DFT results

tetragonal (P42/nmc) phase of HfO2 doped with Fe on 12.5% of cation sites, with 3.12% of the O sites vacant for charge compensation, relaxed lattice parameters and positions (zero stress), one Hf28Fe4O62 SQS, no configurational averaging
functional: r²SCAN+rVV10
remark: not checked against measurements; the tetragonal cell is distorted, and is tetragonal only on average
Hill bulk modulus: 219 GPa
Hill shear modulus: 87 GPa

N2 molecule at an interstitial site in amorphous InGaZnO with an In:Ga:Zn ratio of 1:1:4, located by a void, where at net charge 0 it sits as N2 in molecular form, one N free of metal bonds and the other forming a 2.30 Å Zn–N bond, electron chemical potential at the CBM, referred to gaseous N2
functional: HSE06 (relaxed in HSE06)
remark: a learned potential made the glass; not checked against measurements; without dispersion; one site in one model
formation energy (charge 0): 0.98 eV

surface reaction OH* → H* + O* on the Si-terminated MnP-type RhSi(011) surface (axes b < a < c)
functional: harmonic transition-state theory on rev-vdW-DF2
remark: this method missed its lab check on barriers
log10 of the forward rate constant in s⁻¹ (200 °C): -1.9
log10 of the forward rate constant in s⁻¹ (300 °C): 0.6
log10 of the forward rate constant in s⁻¹ (400 °C): 2.4
log10 of the backward rate constant in s⁻¹ (300 °C, per site at unit coverages): 9.7

oxidative attack of H2O2 on the Si–Ge bond of the SiH(OH)2–GeH3 cluster model of SiGe in water, reactants plus 3 explicit H2O, etchant conc. 1 M, multistep oxidative route
functional: B3LYP-D4/C-PCM
remark: this method missed its lab check; ωB97M-V's barriers for Ge and SiGe are far above those from measured etch rates
Gibbs energy rise at 25 °C (between the two points that set ωB97M-V's barrier): 75.8 kJ/mol

aqueous half-reaction [IrCl2(H2O)4]²⁺ + e⁻ ⇌ [IrCl2(H2O)4]⁺
functional: r²SCAN-D4/SMD//B3LYP-D4 with 12 explicit outer waters
remark: the method's mean absolute error on like measurements is 0.30 V
standard reduction potential vs SHE: 1.04 V

gas-phase dissociation NbO(OMe)2 → NbO(OMe) + OCH3
functional: CCSD(T)//ωB97X-D3(BJ)
remark: not checked against measurements; some of this molecule's thresholds have a large triples correction
bond dissociation energy at 0 K: 5.03 eV

Ru(0001) (clean surface), Hf atom (bonded to 3 N and 5 C) of intact adsorbed HfCp(NMe2)3, 0.99 nm⁻² coverage
functional: r²SCAN on r²SCAN+rVV10 geometries
Bader charge of Hf (ground state): 2.14 e
Bader charge of Hf (with the core hole, counting its charge): 1.85 e
adsorbate's gain of Bader electrons with the core hole (which overstates the charge transfer): 1.04

HCl adsorbed on fluorinated monoclinic HfO2(001) with 7.6 bridging F per nm², coverage 0.95 per nm², reacted: split into Cl (on Hf) and H (on O), 1 Cl-H bond opened
functional: r²SCAN+rVV10
remark: not checked against measurements; one of several forms of this termination; the surface is metastable, as it has a lower form
reactive adsorption energy from the gas (negative if exothermic): -1.43 eV